Simulation summary

Within Boltzmann equation in the hybrid HSE06, Ag2MgGeO4 [I-4] (temperature: 300) is found to have an average lattice thermal conductivity at 300 K from the Boltzmann transport equation (HSE06) of 1.02 W m⁻¹ K⁻¹, a phonon thermal conductivity κph in the direction where it is lowest, from the Boltzmann equation with HSE06 at 300 K of 0.90 W m⁻¹ K⁻¹, a ratio of largest to smallest principal lattice thermal conductivity at 300 K from the phonon Boltzmann equation at the HSE06 level of 1.19, a mean frequency-normalised phonon linewidth at 300 K from HSE06 Boltzmann transport of 6.80 % and a HSE06 BTE fraction of phonon thermal conductivity arising from intermode tunneling at 300 K of 30.00 %. Within DFT (r2SCAN), Ti5Si2C3 MAX phase is found to have a magnetic moment of 0.00 Bohr magnetons per atom. Within hybrid DFT (HSE06), orthorhombic YF3 (temperature: 300) is found to have a c-axis κl at T = 300 K obtained by solving the BTE at the HSE06 level of 2.86 W m⁻¹ K⁻¹. Tb3P2Se [P-3m1, #164] was studied in DFT (r2SCAN), where its electron–phonon coupling constant times mean square phonon energy (r2SCAN, including any spin–orbit correction) equals 89 meV² and its logarithmic average phonon frequency ω_log in r2SCAN, including any spin-orbit correction equals 17.8 meV.